Simulation summary

| Compound | Symmetry | Case | Theory | Remark | Surface energy γ [J m-2] |
|---|---|---|---|---|---|
| magnesium thallium tin arsenide Mg2TlSn2As5 | C2, #5 | (123) slab | r2SCAN meta-GGA | - | 0.6 |
| CoGa2Al | Cmcm | (011) surface | r2SCAN meta-GGA | - | 1.3 |
| potassium gallium telluride KGaTe2 | I4/mcm, #140 | (100) slab | r2SCAN+rVV10 | - | 0.3 |
| Sc-Ir-Ga compound Sc5Ir4Ga | Cmmm, #65 | (061) slab | r2SCAN meta-GGA | - | 1.9 |
| ZnCu2La2SrTe3Se3(010) surface | Cm, #8 | - | r2SCAN+rVV10 | - | 0.6 |
| thallium barium fluoride TlBa2F5 | R3m, #160 | (10-11) slab | r2SCAN+rVV10 | - | 0.4 |
| ordered CdTe0.5Se0.5(001) surface | P-4m2, #115 | - | r2SCAN+rVV10 | - | 0.5 |
| barium ruthenium germanide Ba2RuGe3 | P-62m, #189 | (22-41) slab | r2SCAN meta-GGA | - | 0.4 |
| Cs4Cu2Mg2Ga2Se5S3 | C2 | (100) surface | r2SCAN meta-GGA | - | 0.3 |
| hafnium tantalum carbide HfTa2C2 | Fddd, #70 | (013) slab | r2SCAN meta-GGA | - | 2.1 |
| copper sulfide Cu5S3 | P63/mmc, #194 | (0001) slab | r2SCAN meta-GGA | - | 0.1 |
| NbS3-I(001) surface | - | - | r2SCAN+rVV10 | - | 0.2 |
| calcium lanthanum nitride CaLaN3 | P4/nmm, #129 | (210) slab | r2SCAN meta-GGA | - | 0.7 |
| yttrium bismuth oxide Y3BiO3 | C2/m, #12 | (10-2) slab | r2SCAN meta-GGA | perhaps lowered by a distortion | 0.8 |
| Lu-Au-Al compound LuAuAl2 | P4/mmm, #123 | (100) slab | DFT (PBEsol) | - | 1.3 |
| SnPdIrHf2As(01-12) surface | R3m, #160 | - | r2SCAN meta-GGA | may be polar | 1.8 |
| Cs2SH2Se(010) surface | Pm, #6 | - | r2SCAN+rVV10 | perhaps lowered by a distortion | 0.2 |
| strontium lanthanum gallium oxide SrLaGaO4 | Cmcm, #63 | (001) slab | r2SCAN meta-GGA | may be polar | 2.3 |
| InSbSe(01-15) surface | P3m1, #156 | - | r2SCAN+rVV10 | may be polar | 0.6 |
| Rb-Na compound Rb2Na | P63/mmc, #194 | (11-20) slab | r2SCAN+rVV10 | perhaps lowered by a distortion | 0.1 |
| W2Re | C2/m | (001) surface | r2SCAN meta-GGA | - | 3.1 |
| copper platinum oxide Cu6PtO8 | Immm, #71 | (110) slab | r2SCAN meta-GGA | - | 1.2 |
| hafnium aluminum carbide Hf3Al3C5 | P63/mmc, #194 | (0001) slab | r2SCAN meta-GGA | - | 1.8 |
| ordered Ta0.75Nb0.25Re(101) surface | I4/mmm, #139 | - | r2SCAN meta-GGA | - | 3.7 |
| Ba2Th2SbAs3 | R-3m | (0001) surface | r2SCAN+rVV10 | - | 1.0 |
| calcium magnesium cadmium telluride CaMgCdTe3 | Cc, #9 | (110) slab | r2SCAN+rVV10 | - | 0.4 |
| 4H-InN | P63mc | (11-20) surface | r2SCAN+rVV10 | - | 1.7 |
| sodium tantalum nitride NaTaN2 | R-3m, #166 | (10-14) slab | r2SCAN meta-GGA | - | 0.9 |
| copper indium oxide Cu6InO8 | Fm-3m, #225 | (331) slab | r2SCAN meta-GGA | - | 1.0 |
| ordered Sn0.25Ge0.5Si0.25(112) surface | I-42d, #122 | - | r2SCAN meta-GGA | may be polar | 1.1 |
| pyrochlore Ce2La2O7(111) surface | - | - | r2SCAN meta-GGA | may be polar | 1.1 |
| yttrium gallium carbide Y3GaC | Pnma, #62 | (101) slab | r2SCAN meta-GGA | - | 1.2 |